Simulation summary

DFT (PBEsol) gives the (110) surface of rock-salt ZrC [Fm-3m] (9.9 Å film) an average nearest-neighbor distance ⟨dNN⟩ of 2.230 Å, a film thickness t from the outermost nuclear positions of 8.040 Å and a shortest interatomic distance d_min of 2.180 Å.